DFT results

## SiSSe [C2/m], at 3 GPa
r²SCAN+D4 results
calculated band gap: 2.2 eV

## AsBaMg2Sb [P3m1]
GW (G0W0@HSE06) results
calculated band gap: 1.7 eV

## TiWZn4 [P4/mmm]
r2SCAN meta-GGA results
calculated band gap: 0.0 eV

## Al3CCr8 [P422]
DFT (PBEsol) results
calculated band gap: 0.0 eV